Simulation summary

Task: estimate the r²SCAN + T-matrix and Boltzmann transport result for beryllium-site lithium in alpha-BeO (charge state -1, free-carrier scattering neglected, defect concentration 1 × 10²⁰ cm⁻³) (remark: this method missed its lab check on dopants that give free carriers; the defect's scattering is probably a little low).
Answer: average rate of phonon scattering by defects at 3 THz 0.28 ns⁻¹, average rate of phonon scattering by defects at 4 THz 0.96 ns⁻¹, average rate of phonon scattering by defects at 6 THz 6.3 ns⁻¹, average rate of phonon scattering by defects at 8 THz 34 ns⁻¹, average rate of phonon scattering by defects at 12 THz 67 ns⁻¹ and average rate of phonon scattering by defects at 16 THz 55 ns⁻¹

Task: estimate the RPBE result for Sn solute atom at the [1$\bar{1}$0]-axis Σ11 symmetric tilt CSL boundary on the (113) plane of fcc Rh (A = 0.84 nm² per solute) (remark: the same calculation in r2SCAN missed its lab check).
Answer: minimum segregation energy over all sites, relative to a substitutional site in bulk Rh (negative if bound) -0.27 eV

Q: What does r²SCAN+rVV10 give for the reaction Hf(MeCp)2Me(OMe) → C14H19HfO* + H* (by C-H scission; Hf(MeCp)2Me(OMe) = methoxo(methyl)bis(methylcyclopentadienyl)hafnium) at a full inhibitor layer of 3-hexyne (bound by hexyne → C6H9* + ½ H2; 3.4 per nm²) on bare W(110) (1.48 nm² cell) (remark: not checked against measurements; a product has no bond to the surface, and might desorb)?
A: The adsorbed-product state energy with respect to the isolated reactants is 0.28 eV.

Q: What does ωB97M-V/SMD//B3LYP-D4 with no outer waters give for Co(C$_{2}$H$_{4}$O$_{7}$P$_{2}$)(H$_{2}$O)$_{4}$²⁻ (aq) (octahedral, quartet, ligand bound by 2 phosphoryl O, protonated at alcohol O; ligand, in any protonation state: 1-hydroxyethane-1,1-diphosphonate)?
A: The HOMO eigenvalue is -8.735 eV, the LUMO energy (may be a diffuse state) is 0.691 eV, the ΔG$_{solv}$ (implicit solvent) is -1080.6 kJ/mol and the dipole moment about the center of mass is 29.37 D.

Q: What does r²SCAN+rVV10 give for the reaction [C5H7O2]* + MoO2Br2 → Br* + [C5H7O2]MoO2Br at a full inhibitor layer of acetylacetone (enol) (bound by Hacac + NH2* → C5H7O2* + NH3; 3.4 per nm²), less one molecule per cell, on amorphous Si$_{3}$N$_{4}$ surface with 4.3 NH$_{2}$ nm⁻² and 4.3 NH nm⁻² (1.16 nm² supercell) (remark: one patch of a glass that a learned potential made; the slab has a lower form)?
A: The Mo–O distance of the forming or breaking bond in the activated complex is 2.22 Å, the Br–Si distance of the forming or breaking bond in the activated complex is 2.75 Å, the Mo–Br distance of the forming or breaking bond in the activated complex is 2.63 Å and the O–Si distance of the forming or breaking bond in the activated complex is 2.10 Å.

Task: estimate the HSE06 hybrid DFT result for Li-doped, O-deficient tetragonal ZrO$_{2}$ (P42/nmc) with Li on 6.25% of cation sites and compensating vacancies on 4.69% of O sites (fully relaxed Zr$_{30}$Li$_{2}$O$_{61}$ supercell, one special quasi-random structure) (remark: not checked against measurements; the tetragonal cell is distorted, and is tetragonal only on average).
Answer: orientationally averaged ε$_{∞}$ 4.54

Q: What does harmonic transition-state theory on rev-vdW-DF2 give for the reaction CCCC* → CCC* + C* on Ni/Si-terminated NiSi(111) (remark: this method missed its lab check on barriers; the surface itself rearranges; the saddle has no imaginary mode on a rigid slab; the barrier may be too low, as DFT didn't follow the whole path; the barrier may be far too high, as the path may not begin at the reactant's lowest pose)?
A: The log₁₀(k_−1/s⁻¹), reverse step, per site with θ = 1 for each reacting adsorbate, T = 300 °C is -1.7.

Task: estimate the HSE06-D3//r²SCAN+rVV10 result for Hf(NEt2)4 adsorbed on hydroxylated anatase TiO2(001), with 4.7 terminal OH per nm² (molecular adsorption, coverage 0.39 nm⁻²) (remark: not checked against measurements; the gap nearly closes, so it's sensitive to the cell and method; the real surface's reconstruction is left out; at best metastable, as a reacted form is lower in r2SCAN+rVV10).
Answer: electronic adsorption energy ΔE$_{ads}$, exothermic negative -1.22 eV